First-principles data

Crystal  Space group  Method  Remark  Result  lab value
CuAlSe2  R3m, no. 160  DFT-r2SCAN  may be too low, without LO-TO splitting  largest phonon frequency in the Brillouin zone 444 1/cm  -
HfVP  Pnma, no. 62  DFT-r2SCAN  -  largest phonon frequency in the Brillouin zone 415 1/cm; mean vibrational frequency 248 1/cm; Debye temperature from the mean phonon frequency 476 K; max. phononic bandgap width 34 1/cm; phonon zero-point energy E_ZP 46.1 meV/atom; specific heat c_v at 298 K 0.252 J/g·K  -
Rb2PtS2  Immm, no. 71  r²SCAN+rVV10  -  largest phonon frequency in the Brillouin zone 356 1/cm; mean vibrational frequency 157 1/cm; Debye temperature from the mean phonon frequency 300 K; max. phononic bandgap width 71 1/cm; phonon zero-point energy E_ZP 29.1 meV/atom; specific heat c_v at 298 K 0.272 J/g·K  -
Ag3SF6  Cmc2_1, no. 36  r²SCAN+rVV10  may be too low, without LO-TO splitting  largest phonon frequency in the Brillouin zone 832 1/cm  -
α-GaN  -  DFT-r2SCAN  -  largest phonon frequency in the Brillouin zone 739 1/cm; highest zone-center longitudinal optical phonon frequency 739 1/cm; mean vibrational frequency 421 1/cm; Debye temperature from the mean phonon frequency 808 K; max. phononic bandgap width 188 1/cm; phonon zero-point energy E_ZP 78.4 meV/atom  zone-centre LO phonon 735 cm⁻¹ (wurtzite, 298 K), Debye temperature 600 K (wurtzite)
Sr6Te5Se  C2/m, no. 12  r²SCAN+rVV10  -  largest phonon frequency in the Brillouin zone 174 1/cm; highest zone-center longitudinal optical phonon frequency 174 1/cm; mean vibrational frequency 101 1/cm; Debye temperature from the mean phonon frequency 194 K; max. phononic bandgap width 0 1/cm; phonon zero-point energy E_ZP 18.8 meV/atom  -
TlAlF4  C2/c  DFT-r2SCAN  -  largest phonon frequency in the Brillouin zone 770 1/cm; highest zone-center longitudinal optical phonon frequency 766 1/cm; mean vibrational frequency 292 1/cm; Debye temperature from the mean phonon frequency 561 K; max. phononic bandgap width 0 1/cm; phonon zero-point energy E_ZP 54.4 meV/atom  -
Ag3Bi3MnSe8  R-3m, no. 166  r²SCAN+rVV10  -  largest phonon frequency in the Brillouin zone 212 1/cm; mean vibrational frequency 102 1/cm; Debye temperature from the mean phonon frequency 197 K; max. phononic bandgap width 22 1/cm; phonon zero-point energy E_ZP 19.1 meV/atom; specific heat c_v at 298 K 0.223 J/g·K  -
Li2(N2H4)(BH4)2  P2_12_12_1, no. 19  r²SCAN+rVV10  -  largest phonon frequency in the Brillouin zone 3475 1/cm; highest zone-center longitudinal optical phonon frequency 3475 1/cm; mean vibrational frequency 1145 1/cm; Debye temperature from the mean phonon frequency 2196 K; max. phononic bandgap width 917 1/cm; phonon zero-point energy E_ZP 212.9 meV/atom  -
Gd3MoO7  P212121  r²SCAN+U  -  largest phonon frequency in the Brillouin zone 838 1/cm; highest zone-center longitudinal optical phonon frequency 838 1/cm; mean vibrational frequency 317 1/cm; Debye temperature from the mean phonon frequency 608 K; max. phononic bandgap width 15 1/cm; phonon zero-point energy E_ZP 59.0 meV/atom  -
Mg2TeSe  P3m1, no. 156  r²SCAN+rVV10  -  largest phonon frequency in the Brillouin zone 327 1/cm; highest zone-center longitudinal optical phonon frequency 327 1/cm; mean vibrational frequency 174 1/cm; Debye temperature from the mean phonon frequency 334 K; max. phononic bandgap width 73 1/cm; phonon zero-point energy E_ZP 32.4 meV/atom  -
Mg3FeSi2O8  Pmc2_1, no. 26  r²SCAN+U  -  largest phonon frequency in the Brillouin zone 1059 1/cm; highest zone-center longitudinal optical phonon frequency 1059 1/cm; mean vibrational frequency 454 1/cm; Debye temperature from the mean phonon frequency 871 K; max. phononic bandgap width 184 1/cm; phonon zero-point energy E_ZP 84.5 meV/atom  -
MnIn4SnS8  R3m, no. 160  DFT-r2SCAN  -  largest phonon frequency in the Brillouin zone 332 1/cm; mean vibrational frequency 177 1/cm; Debye temperature from the mean phonon frequency 340 K; max. phononic bandgap width 17 1/cm; phonon zero-point energy E_ZP 32.9 meV/atom; specific heat c_v at 298 K 0.365 J/g·K  -
CuAlGeS4  I-4, no. 82  DFT-r2SCAN  -  largest phonon frequency in the Brillouin zone 468 1/cm; highest zone-center longitudinal optical phonon frequency 468 1/cm; mean vibrational frequency 246 1/cm; Debye temperature from the mean phonon frequency 471 K; max. phononic bandgap width 38 1/cm; phonon zero-point energy E_ZP 45.7 meV/atom  -
ludwigite-type Ni5SnO4(BO3)2  Pnma, no. 62  r²SCAN+U  -  largest phonon frequency in the Brillouin zone 1351 1/cm; highest zone-center longitudinal optical phonon frequency 1350 1/cm; mean vibrational frequency 450 1/cm; Debye temperature from the mean phonon frequency 864 K; max. phononic bandgap width 226 1/cm; phonon zero-point energy E_ZP 83.8 meV/atom  -
K2(H6TeO6)(SeO4)  C2/c, no. 15  DFT-r2SCAN  -  largest phonon frequency in the Brillouin zone 3395 1/cm; highest zone-center longitudinal optical phonon frequency 3392 1/cm; mean vibrational frequency 752 1/cm; Debye temperature from the mean phonon frequency 1443 K; max. phononic bandgap width 1825 1/cm; phonon zero-point energy E_ZP 139.9 meV/atom  -
alpha-Zn3(BO3)(PO4)  -  DFT-r2SCAN  -  largest phonon frequency in the Brillouin zone 1328 1/cm; highest zone-center longitudinal optical phonon frequency 1328 1/cm; mean vibrational frequency 471 1/cm; Debye temperature from the mean phonon frequency 903 K; max. phononic bandgap width 190 1/cm; phonon zero-point energy E_ZP 87.5 meV/atom  -
Cu2NiO3  Pmmn  r²SCAN+U  -  largest phonon frequency in the Brillouin zone 593 1/cm; highest zone-center longitudinal optical phonon frequency 593 1/cm; mean vibrational frequency 312 1/cm; Debye temperature from the mean phonon frequency 599 K; max. phononic bandgap width 0 1/cm; phonon zero-point energy E_ZP 58.1 meV/atom  -
SnHPO4  P2_1/c, no. 14  r²SCAN+rVV10  -  largest phonon frequency in the Brillouin zone 2967 1/cm; highest zone-center longitudinal optical phonon frequency 2967 1/cm; mean vibrational frequency 610 1/cm; Debye temperature from the mean phonon frequency 1170 K; max. phononic bandgap width 1462 1/cm; phonon zero-point energy E_ZP 113.4 meV/atom  -
BaZn2Ti2O7  Imm2  DFT-r2SCAN  -  largest phonon frequency in the Brillouin zone 815 1/cm; highest zone-center longitudinal optical phonon frequency 814 1/cm  -
Cs3B6H12S4Br  P63mc  DFT-r2SCAN  -  largest phonon frequency in the Brillouin zone 2532 1/cm; highest zone-center longitudinal optical phonon frequency 2532 1/cm; mean vibrational frequency 829 1/cm; Debye temperature from the mean phonon frequency 1591 K; max. phononic bandgap width 1294 1/cm; phonon zero-point energy E_ZP 154.2 meV/atom  -
Tm(SeO3)Cl  Pnma, no. 62  DFT-r2SCAN  -  largest phonon frequency in the Brillouin zone 913 1/cm; highest zone-center longitudinal optical phonon frequency 913 1/cm; mean vibrational frequency 309 1/cm; Debye temperature from the mean phonon frequency 594 K; max. phononic bandgap width 94 1/cm; phonon zero-point energy E_ZP 57.5 meV/atom  -
SnSbF5  Cc, no. 9  DFT-r2SCAN  -  largest phonon frequency in the Brillouin zone 615 1/cm; highest zone-center longitudinal optical phonon frequency 615 1/cm; mean vibrational frequency 212 1/cm; Debye temperature from the mean phonon frequency 406 K; max. phononic bandgap width 70 1/cm; phonon zero-point energy E_ZP 39.4 meV/atom  -
Hg4Te2SeS  I-42m, no. 121  r²SCAN+rVV10  has imaginary modes; may be too low, without LO-TO splitting  largest phonon frequency in the Brillouin zone 244 1/cm  -
Pd5Al3  Pbam, no. 55  DFT-r2SCAN  -  largest phonon frequency in the Brillouin zone 346 1/cm; mean vibrational frequency 180 1/cm; Debye temperature from the mean phonon frequency 345 K; max. phononic bandgap width 29 1/cm; phonon zero-point energy E_ZP 33.5 meV/atom; specific heat c_v at 298 K 0.303 J/g·K  -
Bi2AsS2  C2/m  r²SCAN+rVV10  -  largest phonon frequency in the Brillouin zone 325 1/cm; highest zone-center longitudinal optical phonon frequency 301 1/cm; mean vibrational frequency 146 1/cm; Debye temperature from the mean phonon frequency 280 K; max. phononic bandgap width 25 1/cm; phonon zero-point energy E_ZP 27.2 meV/atom  -
Ca3Cr2O7  Cmc21  r²SCAN+U  -  largest phonon frequency in the Brillouin zone 800 1/cm; mean vibrational frequency 349 1/cm; Debye temperature from the mean phonon frequency 670 K; max. phononic bandgap width 18 1/cm; phonon zero-point energy E_ZP 64.9 meV/atom; specific heat c_v at 298 K 0.692 J/g·K  -
Ga5P3Se3  Pmm2, no. 25  DFT-r2SCAN  -  largest phonon frequency in the Brillouin zone 393 1/cm; highest zone-center longitudinal optical phonon frequency 393 1/cm; mean vibrational frequency 209 1/cm; Debye temperature from the mean phonon frequency 401 K; max. phononic bandgap width 40 1/cm; phonon zero-point energy E_ZP 38.9 meV/atom  -
CdP4  P2_1/c, no. 14  DFT-r2SCAN  -  largest phonon frequency in the Brillouin zone 486 1/cm; mean vibrational frequency 253 1/cm; Debye temperature from the mean phonon frequency 485 K; max. phononic bandgap width 77 1/cm; phonon zero-point energy E_ZP 47.0 meV/atom; specific heat c_v at 298 K 0.454 J/g·K  -
BaRu(AsO4)2  P-3, no. 147  DFT-r2SCAN  -  largest phonon frequency in the Brillouin zone 898 1/cm; mean vibrational frequency 378 1/cm; Debye temperature from the mean phonon frequency 726 K; max. phononic bandgap width 155 1/cm; phonon zero-point energy E_ZP 70.4 meV/atom; specific heat c_v at 298 K 0.429 J/g·K  -
Cu2NiSiO5  C2/m  r²SCAN+U  -  largest phonon frequency in the Brillouin zone 1017 1/cm; highest zone-center longitudinal optical phonon frequency 1001 1/cm; mean vibrational frequency 405 1/cm; Debye temperature from the mean phonon frequency 776 K; max. phononic bandgap width 188 1/cm; phonon zero-point energy E_ZP 75.3 meV/atom  -
MnCoRhGe  F-43m, no. 216  DFT-r2SCAN  -  largest phonon frequency in the Brillouin zone 279 1/cm; mean vibrational frequency 192 1/cm; Debye temperature from the mean phonon frequency 368 K; max. phononic bandgap width 27 1/cm; phonon zero-point energy E_ZP 35.6 meV/atom; specific heat c_v at 298 K 0.320 J/g·K  -